DFT results

When Cl-on-Si substitution at the tetragonal-MoSi2(110)/TiN(001) coincidence interface (solute coverage 1 atom per 1.06 nm², 6:12 coincidence cell, 1.7° rotation, TiN strained 2.7% and -3.8%) is calculated with r²SCAN (remark: not checked against measurements; an idealized interface, with no sites tried inside the TiN), the free-surface segregation energy E_seg^FS (solute on the TiN fracture surface, referenced to a substitutional site in bulk MoSi2, negative if bound) is -5.35 eV.